First-principles data

Formula	System	Method	Remark	Reactive adsorption energy relative to the gas-phase molecule (negative = exothermic) [eV]
CoCp(CO)2 adsorbed on dried amorphous SiO2, with strained, exposed Si and 1.4 free OH per nm²	coverage 0.69 per nm², reacted: its Co on 1 Si, 1 of its C on 1 O, inserted into a surface bond, and in the surface 1 Si-O bond opened	ωB97M-V//r2SCAN+rVV10	the same calculation in r2SCAN+rVV10 missed its lab check; one small patch, and a learned potential made the glass; the surface is metastable, as it has a lower form; other products may be lower	-1.17
SiF2 adsorbed on bare α-Al2O3(0001)	coverage 0.73 per nm², reacted: split into Si (on O) and 2 × F (on Al), 2 Si-F bonds opened	r2SCAN+rVV10	not checked against measurements; other products may be lower	-3.72
acetylacetone (enol) adsorbed on bare rutile TiO2(110)	coverage 0.87 per nm², reacted: split into C5H7O2 (on Ti) and H (on O), 1 O-H bond opened	rev-vdW-DF2//r2SCAN+rVV10	depends on the slab's thickness; other products may be lower	-1.89
CF2 adsorbed on Si0.5Ge0.5(100)-(2×1), with one Cl on each dimer atom	coverage 0.82 per nm², reacted: its C on 1 Ge and 1 Si, inserted into a surface bond, and in the surface 1 Ge-Si bond opened	HSE06-D3//r2SCAN+rVV10	not checked against measurements; one random arrangement of the alloy; other products may be lower	-1.99
Si(OEt)4 adsorbed on bare rutile SnO2(110)	coverage 0.78 per nm², reacted: split into SiC6H15O3 (on O and Sn) and C2H5O (on Sn), 1 Si-O bond opened	r2SCAN+rVV10	not checked against measurements; depends on the slab's thickness; other products may be lower	-3.68
HCl adsorbed on fluorinated monoclinic ZrO2(001), with 7.5 bridging F per nm²	coverage 0.93 per nm², reacted: split into Cl (on Zr) and H (on O), 1 Cl-H bond opened	r2SCAN+rVV10	not checked against measurements	-1.31
N₂O on Si(110) terminated by one H atom per surface Si atom	coverage 0.80 per nm², reacted: split into N2 (unbound) and O (on Si), 1 N-O bond opened	rev-vdW-DF2//r2SCAN+rVV10	not checked against measurements; other products may be lower	-3.69
GeH₄ on p(2×1)-O/Mo(110), 0.5 ML O in threefold hollows	coverage 0.89 per nm², reacted: split into GeH3 (on Mo) and H (on Mo), 1 Ge-H bond opened	rev-vdW-DF2	not checked against measurements; other products may be lower	-1.31